Simulation summary

r2SCAN+rVV10 run on bare ruthenium(0001), reaction HfCp(NMe2)3 → C11H22HfN3* + H* (by C-H scission; HfCp(NMe2)3 = (cyclopentadienyl)tris(dimethylamido)hafnium) at a full inhibitor layer of 3-hexyne (bound by hexyne → C6H9* + ½ H2; 3.2 per nm²), 1.57 nm² cell finished: Bader charge of the reacting Ru atom at the transition state = 0.02 e, Bader charge of the reacting C atom at the transition state = 0.49 e, Bader charge of the reacting H atom at the transition state = -0.18 e
LC-ωPBE-D3(BJ)/SMD//B3LYP-D4 run on aqueous cleavage of the In-O bond of In(OH)2(H2O)-OZn(OH)(H2O)2 (a cluster model of an oxide of In, Ga, Zn or Sn, such as IGZO or ITO) by H3PO4, 3 further explicit waters, etchant at 1 mol/L, a path on which the metal first binds the new group (remark: this method missed its lab check; in ωB97M-V/SMD it lies below a neighboring minimum, so is no barrier from that side; includes the metal's uptake of water; the metal may hold too few waters; forms with a further bridge, which can be much lower, were left out) finished: relative free energy of the second transition structure (H transfer) at 25 °C, with the sum of the isolated reactants set to zero = -61.3 kJ mol⁻¹
r2SCAN-D4//ωB97X-D3(BJ) (ωB97X-V for some structures) run on ligand redistribution WF6(g) + BH3(g) → WHF5(g) + BH2F(g) (remark: not checked against measurements) finished: enthalpy of the singlet transition state for step 2 of 2 relative to the separated reactants at 298 K = 22.7 kJ mol⁻¹
DFT-PBEsol run on 4H-SiC, As interstitial, in the lowest form on its migration path (remark: a rival form or path lies close; not checked against measurements) finished: relaxation volume for q = +1, E_F at the VBM = 27.5 Å3, ΔV_rel (q = +1, E_F = E_C) = 27.7 Å3
B3LYP-D4/C-PCM with no outer waters run on aqueous [Hf(NH2O)(OH)3(H2O)2], distorted pentagonal bipyramidal, singlet, ligand bound by 1 O on N and 1 amine N; ligand, in any protonation state: hydroxylamine finished: highest harmonic vibrational frequency = 3853 cm-1
DFT-HSE06 run on O vacancy in the vicinity of the a-InGaZnO4/a-SiO2 interface, 5.3 Å into the amorphous InGaZnO4 from interface 2, at a site bonded to 2 In + 2 Zn (remark: one site in one model; one charge is only metastable; the glass itself may hold the carrier; not converged with the cell's size; a lower structure may be missing; this method missed its lab check) finished: E_t − E_v (+2/0), a-InGaZnO4 = 3.11 eV, E_C − E_t (+2/0, a-InGaZnO4) = -0.48 eV, E_t − E_v (+2/0), a-SiO2 = 4.29 eV, E_C − E_t (+2/0, a-SiO2) = 3.19 eV
DFT-r2SCAN run on Al2O3 in R-3c, corundum-type structure, in tension along [10-11], other stresses relaxed finished: volumetric strain at a tensile strain of 1% = 0.6 %, volumetric strain at a tensile strain of 2.5% = 1.5 %, volumetric strain at a tensile strain of 5% = 3.0 %, volumetric strain at a tensile strain of 7.5% = 4.5 %, volumetric strain at a tensile strain of 10% = 6.2 %, volumetric strain at a tensile strain of 12.5% = 8.1 %
LDA on r2SCAN+rVV10 geometries run on Sr in place of Hf at the 180° domain wall on (100) in polar orthorhombic (Pca21) HfO2, with the tetragonal pattern reversed and the polar layers in register, charge -2, defect at (0, 0, 0) of the non-polar parent's cell, one defect per 51 Å² of wall, wall moving with oxygen crossing the cation plane (remark: not checked against measurements; uncorrected for its images' field, which can attract the wall) finished: E_a for the wall step through the defect, easier direction = 0.078 eV, migration barrier for the domain-wall step through the defect, harder direction = 0.303 eV, overall migration barrier of the domain wall past the defect in the easier direction = 0.493 eV, overall energy barrier for the domain wall to pass the defect, harder direction = 0.552 eV
r2SCAN+rVV10//rev-vdW-DF2 run on Al(CH3CH(CH2)CH3)2* + Ta(CH3)3Cl2* → Al(CH3CH(CH2)CH3)2Cl* + Ta(CH3)3Cl* on the Al-terminated Al3Ta(110) surface (remark: the same calculation in rev-vdW-DF2 missed its lab check; an adsorbed state has a lower form, perhaps behind a barrier; a lower minimum lies just before the saddle; further bonds break past the saddle; the top lies below the separated reactants or products) finished: E_a relative to separately adsorbed reactants = -0.69 eV
rev-vdW-DF2 run on splitting of chemisorbed CH3CHCH2 into adsorbed CH3CHCH and a hydrogen adatom on Al-terminated Al3Ti(110) (remark: not checked against measurements) finished: surface reaction energy ΔE, each adsorbate in its own cell = 0.07 eV
r2SCAN ΔSCF on r2SCAN+rVV10 geometries run on amorphous HfO2 with 6.7 F per nm² (remark: its lab check passed, but had no case like this; one small patch, and a learned potential made the glass; the surface is metastable, as it has a lower form) finished: vacuum-referenced O 1s XPS binding energy of the interior component at a depth of roughly 7 Å (calibrated to a single measured peak) = 535.63 eV
transition-state theory on r2SCAN+rVV10 run on amorphous Si3N4, surface groups: 4.3 NH2/nm² + 4.3 NH/nm², reaction [C2H3O2]* + Hf(MeCp)2Me(OMe) → Me* + [C2H3O2]Hf(MeCp)2(OMe) (Hf(MeCp)2Me(OMe) = methoxo(methyl)bis(methylcyclopentadienyl)hafnium) at a full inhibitor layer of acetic acid (bound by AcOH + NH2* → C2H3O2* + NH3; 4.3 per nm²), less one molecule per cell,, 1.16 nm² cell, gas at 10 Pa (remark: not checked against measurements; an unconfirmed saddle; its edge-sharing tetrahedra may be unusually reactive; one patch of a glass that a learned potential made; the slab has a lower form; with estimated vibrations) finished: lg(r_net / s⁻¹) per site, competing pathways excluded, T = 150 °C = -20.1, lg(r_net / s⁻¹) per site, competing pathways excluded, T = 250 °C = -17.2, lg(r_net / s⁻¹) per site, competing pathways excluded, T = 350 °C = -15.3
PBE0-D3(BJ) on r2SCAN+rVV10 geometries run on porous organosilicate glass (SiCOH) with a CH3:Si ratio of 2:3 (Si27C18O45H54 model), reaction Si-CH3 + H2 → Si-H + CH4 of one molecule with one Si-CH3 bond, at one 1.84 Å bond picked for a low transition state, with the attacked Si bonded to 3 O and 1 C, and the leaving C to 3 H and 1 Si at angles of 109°, 111° and 112° to the bond (remark: barely checked against measurements; the glass is a bond-switching model; other bonds change too; probably about 0.2 eV too low, to judge by coupled cluster on molecules) finished: transition-state energy relative to the gas-phase molecule and pristine glass = 2.92 eV, activation energy relative to the molecule's lowest-energy state next to the bond = 3.01 eV
a collision-limit estimate on PBE0-D3(BJ) run on gas-phase reaction AsH2(hmds) → AsH2 + hmds, hmds: bis(trimethylsilyl)amido (remark: not checked against measurements) finished: log10 k_∞ (s⁻¹), upper bound, 200 °C = -11.0, log10 k_∞ (s⁻¹), upper bound, 300 °C = -5.7, log10 k_∞ (s⁻¹), upper bound, 400 °C = -2.0
ωB97X-D3(BJ) run on gaseous WO3, name: tungsten trioxide finished: stockholder (Hirshfeld) charge on W = 1.05 e, Hirshfeld atomic charge of each O = -0.35 e
DFT-r2SCAN run on non-crystalline InGaZnO4 formed by cooling at 270 kelvin per picosecond, Zn atom (bonded to 5 O; 3.80 Å from the defect) at an O vacancy holding two H (charge 0; as two H on metals; the missing O was bonded to 2 In and 2 Ga; nearest metals Ga at 1.8 Å, In at 2.1 Å, Ga at 2.4 Å, In at 2.5 Å and In at 3.6 Å) (remark: such values missed their lab check; a learned potential made the glass) finished: ⁶⁷Zn quadrupolar coupling constant C_Q = 9.1 MHz, asymmetry η_Q of the quadrupole coupling tensor = 0.83